Simulation summary

Q: What does HSE06-D3(BJ)//r2SCAN+rVV10 give for the etch step (*O)3SiBr + HCl(g) → (*O)2SiBrCl + *OH (HCl breaking the Si-O back bond) on α-cristobalite SiO2(101) with 4.9 single silanols per nm² (1.63 nm² cell) (remark: r2SCAN+rVV10 missed its lab check on barriers)?
A: The activation energy Ea with respect to the adsorbed reactant state is 1.84 eV.

Task: estimate the RPBE//r2SCAN+rVV10 result for the etch step (*Ge)3Ge(NH2) + HF(g) → (*Ge)2GeF(NH2) + *GeH (HF breaking the Ge-Ge back bond) on mono-H-terminated Ge(111), one H per top-layer Ge (A = 1.25 nm² per surface cell) (remark: r2SCAN+rVV10 missed its lab check on barriers; a higher saddle may lie on the way; a lower path may exist).
Answer: energy barrier from the adsorbed state 2.43 eV, energy of the transition state relative to the isolated reactants 2.07 eV and reverse activation barrier, Ea,rev 1.20 eV

Q: What does rev-vdW-DF2//r2SCAN+rVV10 give for the reaction N-SiF3* + NH3 → N-SiF2(NH2)* + HF (co-reactant's ligand exchange; following N-H* + SiF4 → N-SiF3* + HF; the grafted Si is bonded to one NH of the surface) on β-Si3N4(0001) with 6.0 NH2 and 6.0 NH per nm² (1.50 nm² cell) (remark: r2SCAN+rVV10 missed its lab check on barriers)?
A: The reaction barrier with respect to the adsorbed initial state is 0.76 eV, the ΔE‡ relative to separated reactants is 0.27 eV, the backward activation energy from the adsorbed product complex is 0.25 eV and the largest energy rise from any state to any later state along the reaction coordinate, including product desorption is 1.32 eV.

Q: What does r2SCAN+rVV10 give for the reaction H(g) + H* → H2(g) (abstraction by a radical) at a surface N atom on H-covered InN(000-1) surface (75% H coverage of the top-layer atoms, lateral cell area 1.30 nm²) (remark: this method missed its lab check on barriers; a lower path may exist)?
A: The energy barrier measured from the adsorbed state is 0.33 eV, the apparent activation energy (TS relative to the separated reactants) is 0.15 eV, the backward barrier from the adsorbed products is 0.19 eV and the overall barrier height, largest energy difference between any state and a later, higher one, counting desorption is 0.33 eV.

Q: What does HSE06-D3(BJ)//r2SCAN+rVV10 with a ωB97M-V cluster correction give for the reaction Si-H* + Cu(hfac)(vtms) → Si-Cu(vtms)* + Hhfac (ligand exchange on a hydrogen-ended surface; vtms = vinyltrimethylsilane) on Si(100)-(2×1), with one H on each dimer atom (1.18 nm² cell) (remark: not checked against measurements; crowded by its periodic images)?
A: The reaction barrier with respect to the adsorbed initial state is 1.19 eV, the ΔE‡ relative to separated reactants is 0.37 eV and the backward activation energy from the adsorbed product complex is 0.24 eV.

Task: estimate the RPBE//r2SCAN+rVV10 result for the etch step *NiBr + *Br → NiBr2(g) (the Ni is an adatom, and takes Br from the terrace) on NiAl(110) surface carrying 4.3 Br atoms per nm² on its terrace (A = 0.92 nm² per surface cell) (remark: not checked against measurements; a structure isn't fully relaxed).
Answer: activation energy 0.13 eV and backward barrier from the adsorbed product state 0.14 eV

Q: What does rev-vdW-DF2//r2SCAN+rVV10 give for the etch step *TaO + *F → TaOF(g) (the Ta is an adatom, and takes F from the terrace) on F-covered Ta(110) (3.3 F atoms per nm² on the terrace) (A = 1.23 nm² per surface cell) (remark: not checked against measurements; a higher saddle may lie on the way)?
A: The activation energy is 0.50 eV, the backward barrier from the adsorbed product state is 0.83 eV and the maximum energy climb along the path through desorption, from any state to a later one is 5.27 eV.

Task: estimate the HSE06-D3(BJ)//r2SCAN+rVV10 result for the ligand transfer F* + SiCl(CH3)3 → Cl* + SiF(CH3)3, which hands Cl to a top Hf atom (originally bonded to 5 F and 3 O) on surface-fluorinated monoclinic HfO2(-111) (F coverage: 18.3 atoms/nm²) (A = 1.31 nm² per surface cell) (remark: r2SCAN+rVV10 missed its lab check on barriers; a lower path may exist; a surface atom is also pulled from its site; the starting site has a lower form; the surface is metastable, as it has a lower form).
Answer: energy barrier from the adsorbed state 1.58 eV, energy of the transition state relative to the isolated reactants 0.84 eV, backward barrier from the adsorbed product state 0.88 eV and maximum energy climb along the path through desorption, from any state to a later one 1.58 eV

Q: What does HSE06-D3(BJ)//r2SCAN+rVV10 with a ωB97M-V cluster correction give for the etch step (*Ge)2(*GeH)SiH + HCl(g) → (*Ge)(*GeH)SiHCl + *GeH (HCl breaking the Si-Ge back bond) on H-covered Si0.5Ge0.5(100) surface (2×1, 1 H on each dimer atom) (Si site with initial bond lengths Si-H 1.49 Å and Si-Ge 2.38, 2.39, 2.45 Å, breaking the 2.38 Å bond, 1.22 nm² cell) (remark: r2SCAN+rVV10 missed its lab check on barriers; a lower path may exist; one random arrangement of the alloy)?
A: The activation energy Ea with respect to the adsorbed reactant state is 1.57 eV, the E(TS) − E(separated reactants) is 1.36 eV, the reverse activation barrier is 1.41 eV and the largest energy rise from any state to a later one on the reaction profile (overall barrier) is 1.57 eV.

Task: estimate the HSE06-D3(BJ)//r2SCAN+rVV10 result for the reaction AlCl3(g) → AlCl2* + Cl* (dissociative adsorption) at the two atoms of one dimer (bare Si and bare Si) on otherwise H-covered 2×1 surface of 3C-SiC(001) (lateral cell area of 1.52 nm²) (remark: r2SCAN+rVV10 missed its lab check on barriers; a higher saddle may lie on the way; the saddle covers only a later part of the step).
Answer: activation energy from the start of the reaction path 0.03 eV and apparent activation energy (TS relative to the separated reactants) -3.19 eV

Task: estimate the HSE06-D3(BJ)//r2SCAN+rVV10 result for the ligand transfer F* + NbCl5 → Cl* + NbFCl4, which hands Cl to a top Al atom (originally bonded to 6 F) on α-AlF3(01-12) at its sixfold site (1.92 nm² cell) (remark: r2SCAN+rVV10 missed its lab check on barriers; a higher saddle may lie on the way; a lower path may exist).
Answer: energy barrier from the adsorbed state 1.24 eV, energy of the transition state relative to the isolated reactants -0.45 eV and backward barrier from the adsorbed product state 1.05 eV

Q: What does PBE0-D3(BJ) on r2SCAN+rVV10 geometries give for the reaction Si-O + CH3OH → Si-OCH3 + H-O of one molecule with one Si-O bond in a-SiO2 with OH:Si = 1:6 (Si36O75H6 cell) (via the lowest-energy TS located among the bonds studied) (remark: barely checked against measurements; the glass is a bond-switching model; probably about 0.2 eV too low, to judge by coupled cluster on molecules)?
A: The reaction barrier measured from the molecule's most stable state beside the bond is 0.74 eV.

Q: What does r2SCAN+rVV10 give for the reaction GaEt3 → GaEt2* + Et* (dissociative adsorption) on bare α-Al2O3(0001) (lateral cell size 1.37 nm²) (remark: this method missed its lab check on barriers; no saddle was found; the barrier from the intact adsorbed state is unknown)?
A: The activation barrier from the start of the path is 0.00 eV.